Compound & Space group & Method & Remark & Mixing energy relative to Ti$_2$N$_2$O and Ti$_2$N$_2$S in the Cmc21 structure [meV/atom] \\
\hline
Ti4N4SO & Cm & DFT (PBEsol) & doubtful: it includes the strain energy of another functional's geometry & 2.897 \\